DFT results

PtVSi (#216); revPBE; net spin moment 0.33 μB per atom
Bi6Te6SeS2, sheet; PET-OMAD-S (machine-learned potential) (remark: doubtful: the cell and its end members may not have kept one structure); mixing energy relative to isostructural Bi2Te2Se and Bi2Te2S sheets 2.002 meV/atom
GaAs, (110) surface, 10.0 Å thick film; LDA; electron affinity χ 4.42 eV [expt.: electron affinity 4.07 eV (single crystal, (110) face, photoelectric threshold minus gap)]
CsCl-type CsI; HSE06@PBE; calculated band gap Eg 4.57 eV [expt.: band gap 6.4 eV (B2 (CsCl type), at zero pressure)]
Ga2S2Te (#109), neutral Li in an interstitial position, 30-atom cell, μi = μi(pure element); r2SCAN (remark: doubtful: it includes the strain energy of another functional's geometry); E_f -0.12 eV
Hf3Ge3N8 (R3), neutral N interstitial, 28-atom cell; PBEsol; cell spin magnetic moment 1 μB; highest spin moment of any atom 0.272 μB
CdCl2-type CoCl2 (#166), sheet, 2 monolayers; MS2; highest spin moment of any atom 2.545 μB
AlCo (#166), (10-10) surface, 4.6 Å thick film; PBEsol; mean nearest-neighbor separation 2.362 angstrom; film thickness (nucleus to nucleus) 3.826 angstrom; smallest interatomic separation 2.329 angstrom
wurtzite AlP (#186); LDA; calculated direct gap Eg,dir 2.314 eV [expt.: AlP (F-43m): smallest direct gap 3.6 eV (298 K)]
TaNb3N4 (Cm), O substituting for N (next to 6 Nb), 1 in 12; r2SCAN; unit cell dimension a 7.707 angstrom; b 2.948 angstrom; c-axis length 7.708 angstrom; average distance from the dopant site to its 6 nearest neighbors 2.252 angstrom; volume change per atom 0.131 %
w-BN (#186), (10-10) surface, 4.4 Å thick film; LDA; electron affinity χ 1.58 eV [expt.: BN (cubic, F-43m): electron affinity -0.3 eV]
MoSSe, neutral S vacancy in a sheet, calculated in a cell of 36 atoms; PBEsol; height difference Δz between the highest and lowest atoms 3.292 angstrom; average outward breathing displacement of the defect's nearest neighbours -0.004 angstrom; max. displacement of host atoms 0.074 angstrom